First-principles data

With PET-MAD-S 1.6 (machine-learned potential), we obtain for Au₆Ga (#148) (under 5 GPa pressure) a cell volume per atom of 16.8 Å³/atom.
Calculations on C₆H₄F₈N₂O₆ (#2) with r²SCAN+D3(BJ) yield a heat of formation of -0.87 eV per atom.
With DFT-LDA, we obtain for SSe₂TeZn₄ (#25) a calculated lowest direct band-gap energy E_dir of 1.004 eV.
Calculations on HfZrGe2O8 (C2/m) with DFT (PBEsol) yield a cell volume per atom of 11.0 Å³/atom.
With DFT (PBEsol), we obtain for Ag₃CoNi₄ (#65) a heat of formation of 0.28 eV per atom.
With rSCAN, we obtain for ILi₆O₅P (#216) a calculated Eg of 6.06 eV.
Calculations on CrPPt₆ (#123) with MACE-MPA-0 (machine-learned potential) yield a bulk modulus K of 215 GPa.
Calculations on NbSe₄Y (#15) (+2.25% isotropic strain within the (100) plane) with HSE06 hybrid DFT yield a calculated Eg of 0.62 eV.